Computed values

- Ba2MgZn4Sn3 (P-4m2, No. 115): r2SCAN interband imaginary permittivity ε″ at 0.5 eV 32, interband imaginary permittivity ε″ at 0.75 eV 23, interband imaginary permittivity ε″ at 1 eV 18, interband imaginary permittivity ε″ at 1.25 eV 19, interband imaginary permittivity ε″ at 1.5 eV 22, interband imaginary permittivity ε″ at 2 eV 24
- ScMg2Ag (Cmcm, No. 63): r2SCAN interband imaginary permittivity ε″ at 0.5 eV 86, interband imaginary permittivity ε″ at 0.75 eV 66, interband imaginary permittivity ε″ at 1 eV 33, interband imaginary permittivity ε″ at 1.25 eV 32, interband imaginary permittivity ε″ at 1.5 eV 27, interband imaginary permittivity ε″ at 2 eV 13
- Y2CrZnAs2O2 (P-4m2, No. 115): r2SCAN interband imaginary permittivity ε″ at 0.5 eV 17, interband imaginary permittivity ε″ at 0.75 eV 5.0, interband imaginary permittivity ε″ at 1 eV 8.2, interband imaginary permittivity ε″ at 1.25 eV 5.1, interband imaginary permittivity ε″ at 1.5 eV 0.65, interband imaginary permittivity ε″ at 2 eV 0.66
- V2CrAl (P4/mmm, No. 123): r2SCAN interband imaginary permittivity ε″ at 3 eV 29, interband imaginary permittivity ε″ at 5 eV 7.4
- LaPd4Cu (P-6m2, No. 187): r2SCAN interband imaginary permittivity ε″ at 0.5 eV 33, interband imaginary permittivity ε″ at 0.75 eV 26, interband imaginary permittivity ε″ at 1 eV 25, interband imaginary permittivity ε″ at 1.25 eV 36, interband imaginary permittivity ε″ at 1.5 eV 31, interband imaginary permittivity ε″ at 2 eV 26
- Ba2MgZnBi4 (I-4m2, No. 119): r2SCAN+rVV10 interband imaginary permittivity ε″ at 3 eV 15, interband imaginary permittivity ε″ at 5 eV 7.5
- Ba2CaPd3Bi4 (P-4m2): r2SCAN+rVV10 interband imaginary permittivity ε″ at 3 eV 12, interband imaginary permittivity ε″ at 5 eV 6.9
- BaPd4Ag2 (I4/mmm, No. 139): r2SCAN interband imaginary permittivity ε″ at 3 eV 14, interband imaginary permittivity ε″ at 5 eV 5.0
- Sc5Ir6Ga (Immm, No. 71): r2SCAN interband imaginary permittivity ε″ at 0.5 eV 109, interband imaginary permittivity ε″ at 0.75 eV 105, interband imaginary permittivity ε″ at 1 eV 60, interband imaginary permittivity ε″ at 1.25 eV 41, interband imaginary permittivity ε″ at 1.5 eV 29, interband imaginary permittivity ε″ at 2 eV 16
- Sr2Cu3ZnSb4 (P-4m2, No. 115): r2SCAN interband imaginary permittivity ε″ at 0.5 eV 20, interband imaginary permittivity ε″ at 0.75 eV 9.3, interband imaginary permittivity ε″ at 1 eV 6.7, interband imaginary permittivity ε″ at 1.25 eV 6.7, interband imaginary permittivity ε″ at 1.5 eV 6.9, interband imaginary permittivity ε″ at 2 eV 11
- HfZr3Bi4 (Pmmn): r2SCAN+rVV10 interband imaginary permittivity ε″ at 0.5 eV 14, interband imaginary permittivity ε″ at 0.75 eV 25, interband imaginary permittivity ε″ at 1 eV 18, interband imaginary permittivity ε″ at 1.25 eV 15, interband imaginary permittivity ε″ at 1.5 eV 17, interband imaginary permittivity ε″ at 2 eV 23
- Y4SiTe2Se (P2/m): r2SCAN+rVV10 interband imaginary permittivity ε″ at 3 eV 6.3, interband imaginary permittivity ε″ at 5 eV 9.4
- Zr8Pt3Ag (P4/mmm, No. 123): r2SCAN interband imaginary permittivity ε″ at 0.5 eV 53, interband imaginary permittivity ε″ at 0.75 eV 47, interband imaginary permittivity ε″ at 1 eV 38, interband imaginary permittivity ε″ at 1.25 eV 32, interband imaginary permittivity ε″ at 1.5 eV 32, interband imaginary permittivity ε″ at 2 eV 28
- CaAlAs (Cmcm, No. 63): r2SCAN interband imaginary permittivity ε″ at 3 eV 13, interband imaginary permittivity ε″ at 5 eV 9.1
- HfTaIr2 (P4/mmm, No. 123): r2SCAN interband imaginary permittivity ε″ at 0.5 eV 64, interband imaginary permittivity ε″ at 0.75 eV 27, interband imaginary permittivity ε″ at 1 eV 11, interband imaginary permittivity ε″ at 1.25 eV 9.8, interband imaginary permittivity ε″ at 1.5 eV 12, interband imaginary permittivity ε″ at 2 eV 16
- La2Pd4AuAs3 (P-4m2): r2SCAN interband imaginary permittivity ε″ at 0.5 eV 71, interband imaginary permittivity ε″ at 0.75 eV 29, interband imaginary permittivity ε″ at 1 eV 21, interband imaginary permittivity ε″ at 1.25 eV 20, interband imaginary permittivity ε″ at 1.5 eV 18, interband imaginary permittivity ε″ at 2 eV 13